Simulation summary

Q: What does PBE0-D3(BJ)/SMD//B3LYP-D4 give for the Si(NH₂)(OH)₂-NH₂ + 2 HF reaction in water (Si–N cleavage, silicon nitride cluster model) (3 extra explicit H2O, [preassociated etchant] = 1 M, associative mechanism) (remark: this method missed its lab check; the change with temperature is unreliable; ωB97M-V's Si-N barriers are far below those from measured etch rates)?
A: The log10 of the Eyring rate constant per bond (s⁻¹) at 80 °C and 1 M preassociated etchant is 6.5.